{"compound": "ordered Hf₀.₅Zr₀.₅O₂", "space_group": "Pc, #7", "system": "defect pair of a tungsten substitutional on hafnium and an oxygen self-interstitial (W_{Hf}–Oᵢ), polar orthorhombic phase, Hf and Zr in alternate (001) planes, charge +1, spin 1/2, about C1 symmetry, nucleus: W with 7 O at 1.91 to 2.10 Å, part of the defect, 1.95 Å from the atom with the most spin", "method": "DD-PBE0 on HSE06 geometries", "remark": "transition-metal guests' couplings missed their lab check; this charge is never the stable one; the isotropic part lacks core polarization", "axial part b of the tungsten-183 hyperfine interaction (A∥ = a_iso + 2b) [MHz]": 1.04}
{"compound": "monoclinic HfO₂", "system": "defect pair of a lanthanum substitutional on hafnium and a tungsten substitutional on hafnium (LaHf–WHf), charge -1, spin 1, about C1 symmetry, nucleus: W with 7 O at 1.97 to 2.21 Å, part of the defect and with the most spin", "method": "PBEsol on HSE06 geometries", "remark": "transition-metal guests' couplings missed their lab check; the orbital term is left out, and may be large; the isotropic part lacks core polarization", "axial part b of the tungsten-183 hyperfine interaction (A∥ = a_iso + 2b) [MHz]": -9.41}